DFT results

When Al₂Ag₂STeSe₂ in C2 is calculated with HSE06, the theoretical band-gap energy is 2.32 eV.

When TiSi4C5 in I-4m2 is calculated with PBEsol, the cell volume per atom is 10.8 Å³ per atom.

When Hg₃MgS₂Te₂ in Pm (+0.8% biaxial strain in the (001) plane) is calculated with SevenNet-l3i5 (machine-learned potential), the lowest zone-centre optic mode frequency (negative when imaginary) is 11.66 cm-1.

When CuNiHfSi₂ in I-4m2 is calculated with AM05, the ΔHf is -0.69 eV per atom.

We ran r²SCAN+SOC on SnLi₂MgSe₃Te in Cm (remark: doubtful) and found that its hole effective mass mh* harmonically averaged over directions is 0.531 m_0.

When Zn₂Ba₂Sb₂O in P6₃/mmc (on the lattice of Sr2Zn2Sb2O) is calculated with PBEsol, the theoretical band-gap energy is 0.38 eV.

When LiNa₂N₉ in C2/m is calculated with PET-OMat-S (machine-learned potential), the ΔHf is -0.21 eV per atom.

We ran PBEsol on Ti3Pt3Ge2Sn in I-4m2 and found that its θD from elastic constants is 316.9 K.

We ran r²SCAN0 on BaCu2O4 in I41/a and found that its theoretical band-gap energy is 3.14 eV.

We ran HSE06 on PdKCsSi₂ in P-6m2 (remark: without LO-TO splitting) and found that its highest phonon wavenumber at q = 0 (without LO–TO splitting) is 668 cm-1.

When RuNbTi₃ in R3m is calculated with rev-vdW-DF2, the cell volume per atom is 16.0 Å³ per atom.

We ran HSE06 on Cd₂SrRb₂S₄ in C2/m (+1% biaxial strain in the (001) plane) and found that its theoretical lowest direct band-gap energy E_dir is 2.717 eV.

When Sc2ZnAl3 in R-3m is calculated with PET-OMat-S (machine-learned potential), the G_VRH is 65.57 GPa, the isotropic Young's modulus in the Voigt–Reuss–Hill (VRH) scheme is 156.0 GPa, the C11 is 171.5 GPa, the C12 is 36.32 GPa, the C13 is 41.61 GPa and the C33 is 171.9 GPa.

When ZnInMgSr in R3m is calculated with HSE06, the near-Fermi-level density of states (DOS, window half-width ≈ 0.2 eV) is 0.454 states/eV per atom and the mean Fermi velocity ⟨vF⟩ is 6.181 10⁵ m/s.

We ran CAM-B3LYP on In₂AgPSe₂ in I-4m2 (+1% biaxial strain in the (001) plane) and found that its theoretical lowest direct band-gap energy E_dir is 3.338 eV.

We ran PBEsol on CuAgO₂ in C2/m and found that its ΔHf is -0.37 eV per atom.